Calculated properties

YRh₄ZnIn₂ [P4/mmm] / DFT (r2SCAN) (remark: metallic, and in good metals electrons carry most of the heat) / bulk-to-shear modulus ratio: 2.21 / longitudinal elastic wave velocity (v_l): 5.02 km s⁻¹ / v_t: 2.67 km s⁻¹ / v_m: 2.98 km s⁻¹ / Debye temperature: 349 K / minimum phonon thermal conductivity: 0.89 W/m-K
SrAg₂In₅ [Immm] / DFT (r2SCAN) / Fermi-level DOS projected onto Sr 4d orbitals (per eV per Sr atom): 0.27 / Fermi-level DOS projected onto Ag 4d orbitals (per eV per Ag atom): 0.048 / Fermi-level DOS projected onto In 5s orbitals (per eV per In atom): 0.097 / Fermi-level DOS projected onto In 5p orbitals (per eV per In atom): 0.29